Q: What does PBEsol give for trigonal AlSiCN [#156]?
A: The bulk modulus is 210 GPa.

Task: estimate the PBEsol result for Al4Se3Po2 [C2/m].
Answer: volume 23.1 Å³/atom